Computed values

Compound & Case & Theory & Remark & Potential energy relative to the slab at rest and the projectile at infinity [eV] \\
\hline
reconstructed β-Si$_{3}$N$_{4}$(0001) surface, free of adsorbates & one impact of a neutral 25 eV C atom, at normal incidence, lateral offsets 1.78 Å from N (0.8 Å down from the top) and 0.46 Å from Si (1.9 Å down from the top), surface at 0 K, at F$_{max}$ on the projectile & r2SCAN & not checked against measurements; one trajectory, not a mean & 16.37 \\
free monolayer of h-BN & one impact of a neutral 25 eV Ne atom, incident along the normal, aimed at a point 0.1 Å from the highest B atom, on a line that passes 0.10 Å from B at the top and 1.38 Å from N at the top, slab at 0 K, at the moment of the greatest force on the projectile & r2SCAN & not checked against measurements; one trajectory, not a mean & 15.29 \\